| crystal | functional | plasma energy ħω_p [eV] | root-mean-square Fermi velocity [×10⁶ m/s] | N(E_F) for both spins [per eV per atom] | dimensionless electron–phonon coupling (EPC) strength λ | transport EPC parameter | phonon energy ħω where cumulative λ_tr(ω) reaches λ_tr/2 [meV] |
|---|---|---|---|---|---|---|---|
| half-Heusler MgNiSb | PBEsol+SOC | 5.8 | 0.69 | 0.48 | 0.26 | 0.25 | 19 |